DFT results

* Ta(NH2)2Br3 + NH3 → Ta(NH2)3Br2 + HBr (gas-phase protonolysis): ωB97X-D3(BJ) reaction entropy at 298 K and 1 bar -3.0 J/(mol K), zero-point contribution to the reaction enthalpy -9.2 kJ/mol